[GGA-PBEsol] orthorhombic silver aluminum telluride (AgAlTe2) (Pmn21), (010)-oriented surface, 8.8 Å thick film: γ_surf = 0.2 J/m²
[PET-MAD-S 1.6+D3(BJ) (machine-learned potential)] BaTa2O6 (P-31m), (11-20) surface, 10.7 Å film: γ_surf = 1.1 J/m²
[r2SCAN meta-GGA] tetragonal RhPd5 (P4/mmm), (110)-oriented surface, 7.7 Å thick film: γ_surf = 1.9 J/m²
[HSE06 hybrid DFT] Fe3C-type Pt3Si, (001)-oriented surface, 13.8 Å thick film (remark: doubtful: it includes the strain energy of another functional's geometry): γ_surf = 1.9 J/m²
[r2SCAN meta-GGA] rhombohedral GdZnPO (R-3m), (11-20)-oriented surface, 7.8 Å thick film: γ_surf = 1.0 J/m²
[GGA-PBEsol] MgScNi (P-62m), (10-10) surface, 12.1 Å film: γ_surf = 1.3 J/m²
[SevenNet-l3i5 (machine-learned potential)] hexagonal Ti4SnN2O (P-6m2), (11-20)-oriented surface, 4.6 Å thick film: γ_surf = 1.5 J/m²
[r2SCAN meta-GGA] tetragonal Hf5Te4 (I4/m), (110)-oriented surface, 22.5 Å thick film: γ_surf = 0.5 J/m²